Si(100)-(2×1), with one H on each dimer atom, C atom (in C5H13AlO; bonded to 3 H and C; one of 2 alike) of reacted AlMe2(OiPr) (inserted into a surface Si-Si bond), coverage 0.85 per nm²
functional: PBEsol ΔSCF on r2SCAN+rVV10 geometries
remark: its lab check passed, but had no case like this; other products may be lower
binding energy E_b of the carbon 1s level with respect to the vacuum level of the surface without adsorbates (calibrated to one measured line): 289.85 eV

Al2O3(0001) (α phase, fluorinated, bridging F: 15.3 nm⁻²), O atom (bonded to F and 2 Al of the surface) of reacted atomic O (turned into FO (with F from the slab, on Al)), adsorbate coverage of 0.73 per nm²
functional: r2SCAN ΔSCF on r2SCAN+rVV10 geometries
remark: not checked against measurements; other products may be lower; less sure, as electrons probably drifted into a level that the hole pulls down
O 1s chemical shift referenced to the oxygen atom bonded to 2 H in the free H2O molecule: 0.54 eV
final-state relaxation contribution to the O 1s chemical shift from oxygen bonded to 2 hydrogen atoms in the free H2O molecule: -2.78 eV

amorphous In-Zn oxide (In:Zn = 1:3), Zn atom (bonded to 4 O; 3.61 Å from the defect) at an O vacancy holding one H (charge -1; as H on metal; the missing O was bonded to 1 In and 3 Zn; nearest metals Zn at 1.9 Å, Zn at 2.0 Å, Zn at 2.1 Å, In at 2.1 Å and Zn at 3.0 Å)
functional: r2SCAN
remark: such values missed their lab check; a learned potential made the glass; it may ionize in a larger cell; metals trap two of the electrons, and in HSE06 such forms are almost never as stable as charge +1; the sign means little, as η is near 1
⁶⁷Zn C_Q: 15.4 MHz
asymmetry parameter η of the electric field gradient tensor: 0.95

hexagonal NbAu2 (P6/mmm), cell and coordinates from the r²SCAN meta-GGA
functional: PBEsol
remark: the lattice has imaginary phonons at 295 K in one or more functionals
G/A (ballistic) across (0001): 0.626 ×10¹⁵ S/m²
G/A (ballistic) across (10-10): 0.266 ×10¹⁵ S/m²
G/A (ballistic) across (11-20): 0.271 ×10¹⁵ S/m²
G/A (ballistic) across (10-11): 0.567 ×10¹⁵ S/m²

gas-phase reaction Mg(OEt)2 → Mg(OH)(OEt) + C2H4
functional: r2SCAN-D4//PBE0-D3(BJ)
remark: not checked against measurements
one-step activation enthalpy at 298 K: 245.9 kJ mol⁻¹

the gas-phase dissociative electron attachment e⁻ + SiH3(OEt) → SiH2(OEt)⁻ + H
functional: CCSD(T)//ωB97X-D3(BJ)
remark: not checked against measurements
thermochemical threshold at 0 K: 2.61 eV

amorphous organosilicate dielectric (SiCOH) averaging 0.67 methyl groups per silicon atom (simulated as Si27C18O45H54), one CH4 molecule, diffusion bottleneck in a single cell, its center 1.98 Å from the closest atom of the guest-free glass, closest contact d(H···H) = 2.02 Å
functional: rev-vdW-DF2 on r2SCAN+rVV10 geometries
remark: not checked against measurements; the glass is a bond-switching model; one of the path's saddles is unconfirmed, so the barrier may be too low
activation energy of permeability (peak of the lowest-barrier path across the glass, gas-phase reference): 0.05 eV
activation energy for diffusion, from the most stable site to the top of the easiest path through the glass: 0.29 eV

thermal ALD of Al3Ti on Al-terminated Al3Ti(110) from Ti(N(CH3)2)3Cp, then Al(N(CH3)2)3, then H2, doses: 10 Pa for 2 s then 100 Pa for 10 s then 100 Pa for 10 s, with 5 s purges
functional: a mean-field microkinetic model on rev-vdW-DF2 (worse than guessing on published processes)
remark: this model missed its lab check; the model has no sink for the precursor's carbon, so any that stays limits growth; saturation is unsure, as dense layers rebuild the surface; no growth of Al3Ti, with solid TiC favoured; that may be false, as this functional puts deposition too far uphill
net number of Al atoms deposited per unit area per cycle at 100 °C: 0.00 atoms/nm²
net number of Ti atoms deposited per unit area per cycle at 100 °C: 0.00 atoms/nm²

gas-phase DEA reaction ReF6 + e⁻ → ReF5 + F⁻
functional: CCSD(T)//ωB97X-D3(BJ)
remark: not checked against measurements; some of this molecule's thresholds have a large triples correction
thermochemical threshold at 0 K: 0.53 eV

clean Ge(111)-2×2 adatom surface, reaction SiH2Cl2(g) → SiHCl2* + H* (dissociative adsorption; SiHCl2 goes to the Ge rest atom and H to the Ge adatom) at an adatom and the nearest rest atom (bare Ge and bare Ge), 1.66 nm² slab cell
functional: r2SCAN+rVV10
remark: this method missed its lab check on barriers
forward reaction barrier from the adsorbed state: 0.62 eV
transition-state energy relative to the separated reactants: 0.24 eV
backward reaction barrier: 0.52 eV
E_a,overall (largest energy increase from any state to a later one): 0.62 eV

Br-substituted a-HfO2 (initially bare, 0.8 O nm⁻² replaced, 2 Br for each), lateral cell area of 1.20 nm²
functional: r2SCAN+rVV10
remark: one patch of a glass that a learned potential made
surface-modification-induced change in vacuum level relative to the electrostatic potential at the slab center: 0.52 eV

tetragonal YCoIn5 (P4/mmm), cell and coordinates from the r²SCAN meta-GGA
functional: HSE06 + Boltzmann transport with a constant mean free path
remark: not checked against measurements
transverse orbital magnetoresistance Δρ/ρ at Bλ = 100 T nm (averaged over three axes): 1.7 %
transverse orbital magnetoresistance Δρ/ρ at Bλ = 1000 T nm (averaged over three axes): 43 %
longitudinal orbital magnetoresistance Δρ/ρ at Bℓ = 100 T nm, averaged over three axes: 0.44 %
longitudinal orbital magnetoresistance Δρ/ρ at Bℓ = 1000 T nm, averaged over three axes: 9.6 %

gas-phase reaction ZnMe(OAc) → ZnMe + OAc
functional: r2SCAN-D4//PBE0-D3(BJ)
remark: not checked against measurements
bond dissociation enthalpy (BDE) at 298 K: 406.9 kJ mol⁻¹

SiO2 in the amorphous state, one H2 molecule, lowest-energy solute site in one amorphous cell, centred 3.04 Å from the nearest atom of the solute-free host, minimum solute–host separation r(H–O) = 2.75 Å
functional: PBE0-D3(BJ) on r2SCAN+rVV10 geometries
remark: not checked against measurements; a learned potential made the glass
E(host + dissolved gas) − E(host) − E(free gas): -0.16 eV

reaction Al(CH3)2* + CuI* → Al(CH3)2I* + Cu* on Cu(111)
functional: rev-vdW-DF2
remark: this method puts whole depositions too far uphill
reaction energy at infinite separation of the adsorbed species: -0.07 eV

bare TiN(100) slab, reaction SiMe3(NEt2) → SiMe3* + NEt2* (SiMe3(NEt2) = (diethylamino)trimethylsilane), lateral cell area: 1.16 nm²
functional: r2SCAN+rVV10
remark: not checked against measurements
reaction energy to the adsorbed products relative to the separated reactants (annealed surface): -0.37 eV

an isolated pair of neutral N and Nb atoms, lowest electronic state found
functional: scalar-relativistic r2SCAN
splitting between the two lowest-energy electron configurations found (R = 0.25 Å): 0.16 eV
splitting between the two lowest-energy electron configurations found (R = 0.3 Å): 0.22 eV
splitting between the two lowest-energy electron configurations found (R = 0.35 Å): 0.35 eV
splitting between the two lowest-energy electron configurations found (R = 0.4 Å): 0.40 eV
splitting between the two lowest-energy electron configurations found (R = 0.45 Å): 0.72 eV
splitting between the two lowest-energy electron configurations found (R = 0.5 Å): 0.66 eV

the second transition state in the aqueous cleavage of the Si-N bond of Si(NH2)3-NHSiH3 (a cluster model of silicon nitride) by OH⁻ with N(CH3)4⁺, 3 further explicit waters, etchant at 1 mol/L, its parts already together, associative path; at this point: H transfer
functional: ωB97M-V/SMD//B3LYP-D4
Wiberg bond index of the Si–N bond to the leaving group: 0.70
IAO-derived charge of the silicon center: 1.69 e
IAO charge on the leaving N: -1.18 e

the reaction CH3CH2CH2* → CH3CHCH2* + H* on Co(0001)
functional: rev-vdW-DF2
remark: not checked against measurements
reaction energy at infinite separation of the adsorbed species: -0.35 eV

gas-phase reaction Ru(CH2CHCH2)2(cod) → Ru(CH2CHCH2)2 + cod, cod: 1,5-cyclooctadiene
functional: PBE0-D3(BJ)
remark: not checked against measurements; a ground state's spin is unsure
reaction enthalpy at 298 K: 232.4 kJ mol⁻¹
ΔrS at 298 K, 1 bar: 236 J/(mol K)

Sn_Ga defect near the interface between amorphous Al2O3 and the amorphous InGaZnO4 beneath it, depth in a-InGaZnO4 = 2.5 Å, relative to interface 1
functional: HISS
remark: one site in one model; shallow levels aren't counted
stable charge q between the valence and conduction band edges of a-InGaZnO4: 1 e

pristine Ru(0001), reaction C6H17N2Si* + NH3 → SiMe2(NMe2)2 + NH2* at a full inhibitor layer of bis(dimethylamino)dimethylsilane (bound by SiMe2(NMe2)2 → SiC6H17N2* + ½ H2; 1.9 per nm²), surface cell area 1.57 nm², p = 10 Pa
functional: transition-state theory on r2SCAN+rVV10
remark: this method missed its lab check on layers' densities and losses; the reference surface relaxed to a lower form
Arrhenius activation energy of the surface reaction starting from the adsorbed state at 250 °C: 0.97 eV
log₁₀ of the Arrhenius prefactor for the surface reaction starting from the adsorbed state, in s⁻¹, at 250 °C: 13.0
log10 of the forward rate constant from the adsorbed state (s⁻¹) at 250 °C: 3.7
log10(k_rev/s⁻¹) at 250 °C: 4.7
activation energy from the local Arrhenius slope for gaseous product desorption at 250 °C: 1.15 eV
log10 of the pre-exponential factor for product desorption in s⁻¹ at 250 °C: 21.3

Si–N bond cleavage in Si(NHSiH3)3-NH2 (silicon nitride cluster model) via acid hydrolysis with aqueous H3O⁺, associative pathway, 3 additional explicit waters, etchant concentration 1 mol/L
functional: DLPNO-CCSD(T)/CBS//B3LYP-D4 plus ωB97M-V/SMD solvation
remark: this method missed its lab check; the change with temperature is unreliable; ωB97M-V's Si-N barriers are far below those from measured etch rates
log10 of the pseudo-first-order Eyring rate constant per bond in s⁻¹ at 80 °C and 1 mol/L etchant: 6.9
log10 of the pseudo-first-order Eyring rate constant per bond in s⁻¹ at 160 °C and 1 mol/L etchant: 7.0

the reaction Rh(EtCp)(cod)* → Rh(cod)* + (EtCp)* on Rh(111), cod: 1,5-cyclooctadiene
functional: r2SCAN+rVV10//rev-vdW-DF2
remark: the same calculation in rev-vdW-DF2 missed its lab check; the path may rise further; only an estimate, as no saddle converged; the slab's lower magnetic state isn't used
activation energy from the adsorbed reactant: 0.65 eV
saddle-point energy with respect to the gaseous reactant: -1.31 eV